- CsSbO(OH)₄ (P1̄, no. 2): HSE06 electronic dielectric constant 2.51, minimum optical phonon frequency at q = 0 47 1/cm, frequency of the highest optical mode at the Γ point (LO–TO splitting included) 3729 1/cm
- Sr3CaBr8 (Pm-3m): r2SCAN electronic dielectric constant 3.19
- HfNI (Pmmn, no. 59): r2SCAN electronic dielectric constant 5.56
- Rb2WSe4 (Pnma): r2SCAN electronic dielectric constant 4.68
- half-Heusler LiMgBi: r2SCAN electronic dielectric constant 9.76
- TaOCl₃ (P4₂/mnm, no. 136): r2SCAN electronic dielectric constant 3.53, minimum optical vibrational frequency 20 1/cm, frequency of the highest optical mode at the Γ point (LO–TO splitting included) 814 1/cm, greatest of the three principal refractive indices 2.02, largest principal value of Z*(Ta) 9.67 e
- Na4SrAs2 (R-3m): r2SCAN electronic dielectric constant 7.33
- KAlO2 (Pbca): r2SCAN electronic dielectric constant 2.59, minimum optical vibrational frequency 23 1/cm, frequency of the highest optical mode at the Γ point (LO–TO splitting included) 932 1/cm, K vibrational wavenumber (in phase with its own images) 142 1/cm
- Tl₂GeI₄ (P2₁2₁2, no. 18): r2SCAN electronic dielectric constant 6.08
- Bi₃SbTe₂Se₄ (R3m, no. 160): r2SCAN electronic dielectric constant 20.59
- KLiCdS₂ (I4̄m2, no. 119): r2SCAN electronic dielectric constant 4.11, minimum optical vibrational frequency 56 1/cm, frequency of the highest optical mode at the Γ point (LO–TO splitting included) 383 1/cm, Li vibrational wavenumber (in phase with its own images) 324 1/cm
- MoTeO₆ (P1̄, no. 2): r2SCAN electronic dielectric constant 5.46, minimum optical vibrational frequency 83 1/cm, frequency of the highest optical mode at the Γ point (LO–TO splitting included) 1031 1/cm, greatest of the three principal refractive indices 2.43, largest principal value of Z*(Mo) 8.42 e